First-principles data

isolated neutral Se–Pb atom pair, head-on approach along the lowest potential curve found, at the stated c.m. energy by scalar-relativistic PBE0 (remark: not checked against measurements; lacks spin-orbit coupling, which matters here) => r_min at 1 eV 1.872 Å, r_min at 3 eV 1.811 Å, r_min at 10 eV 1.668 Å, r_min at 30 eV 1.464 Å, r_min at 100 eV 1.194 Å
Sn(NMe2)4 adsorbed on amorphous SiO2 with 4.1 OH per nm², coverage 0.69 per nm², reacted: SnC8H25N4 (with H from the surface, on O) by RPBE-D3//r²SCAN+rVV10 (remark: the same calculation in r2SCAN+rVV10 missed its lab check; one small patch, and a learned potential made the glass; the surface is metastable, as it has a lower form; other products may be lower) => energy change on reactive adsorption of the gas-phase molecule (negative if exothermic) -1.98 eV
monoclinic HfO2, Cu_i defect, ground-state configuration in each charge state by r2SCAN (remark: the supercell may bias an open shell's anisotropy; not checked against measurements) => P_min (q = +2, E_F at VBM), lowest principal value of the elastic dipole tensor P_ij (P > 0 for expansion) 1.9 eV, intermediate principal value of the elastic dipole tensor (positive = expansive) for charge state +2, Fermi level at the VBM 9.6 eV, P_1 in the +2 charge state for E_F = E_v (elastic dipole principal values ordered P_1 ≥ P_2 ≥ P_3, positive for dilatation of the crystal) 13.4 eV
ZnGaInO4 (P2/m), Zn_Ga-N_O associate, Ga and Zn ordered in rows, charge +3, spin 1/2, on the O site with 1 Ga and 3 In at a mean 2.15 Å, about C1 symmetry, nucleus: In with 5 O at 2.05 to 2.27 Å and 1 N at 2.28 Å, 2.28 Å from the atom with the most spin by PBEsol on HSE06 geometries (remark: the isotropic part lacks core polarization) => A_iso(¹¹⁵In) 119 MHz, ¹¹⁵In anisotropic HF coupling A_aniso (A∥ = A_iso + 2A_aniso) 10.0 MHz
bare Ru(0001) surface, reaction Hf(MeCp)2Me(OMe) → Hf(MeCp)2(OMe)* + Me* (Hf(MeCp)2Me(OMe) = methoxo(methyl)bis(methylcyclopentadienyl)hafnium) at a full inhibitor layer of bis(dimethylamino)dimethylsilane (bound by SiMe2(NMe2)2 → SiC6H17N2* + ½ H2; 1.9 per nm²), 1.57 nm² of surface per supercell by rev-vdW-DF2//r²SCAN+rVV10 (remark: not checked against measurements; an unconfirmed saddle; the inhibitors move aside, over an unknown barrier) => transition-state energy relative to the separated reactants 1.10 eV, activation barrier from the adsorbed state 1.80 eV, TS energy on the inhibited surface relative to that on the uninhibited surface, each at its best site 2.30 eV
Pd2Si (P-62m), F_i defect, ground-state configuration, F adjacent to 1 Si by r2SCAN => QTAIM atomic charge q(F) -0.90 e, volume of the F atom's Bader basin 10.0 Å^3
wurtzite-type GaN with calcium substituted on 8.33% and hafnium on 8.33% of the cation sites, (0001) layer biaxially strained by 0%, one quasi-random Ga40Ca4Hf4N48 structure, one polar domain by r²SCAN+rVV10 => electronic (clamped-ion) part of the piezoelectric coefficient e33 -0.84 C/m², internal-relaxation part of the piezoelectric stress coefficient e33 1.96 C/m², clamped-ion C33 405 GPa
polar orthorhombic (Pca21) Hf0.5Zr0.5O2 with Mg on 6.25% of the cation sites and compensating vacancies on 3.12% of the O sites, (001) epitaxial film, 0% biaxial strain, alloy modeled by one Hf15Zr15Mg2O62 SQS by r²SCAN+rVV10 => effective CN of Mg 5.1, average bond length of Mg 2.074 Å, effective CN of Hf 6.6, average bond length of Hf 2.123 Å, effective CN of Zr 6.6, average bond length of Zr 2.141 Å
gaseous RuHF3, name: trifluorohydridoruthenium by PBE0-D3(BJ)//ωB97X-D3(BJ) (remark: not checked against measurements; a ground state's spin is unsure) => IE_v 10.66 eV, ionization energy (adiabatic) 10.39 eV, vertical electron affinity 1.55 eV, adiabatic electron affinity 3.17 eV
hexagonal La2O3 (P-3m1), Al on La's site, charge 0, C3 but nearly C3v symmetry, local vibrational mode: the 2nd highest of 3, mostly of atoms other than the defect's Al by r2SCAN (remark: its lab check passed, but had no case like this) => ¹⁶O → ¹⁸O isotope shift of the harmonic frequency for an O atom 1.81 Å from the defect Al atom -12.7 1/cm
gaseous HCOOMe, name: methyl formate by r²SCAN-D4//ωB97X-D3(BJ) => ionization energy (adiabatic) 10.50 eV
a single Cu adatom on Cu(111) with Mo in a quarter of its top layer by transition-state theory on PBEsol (remark: not checked against measurements; the added element's arrangement is assumed; the prefactor is assumed, and may be tenfold off) => adatom-surface atom exchange rate per path at 25 °C 330 s⁻¹, adatom-surface atom exchange rate per path at 100 °C 32000 s⁻¹, adatom-surface atom exchange rate per path at 250 °C 5.8e+06 s⁻¹, adatom-surface atom exchange rate per path at 400 °C 1e+08 s⁻¹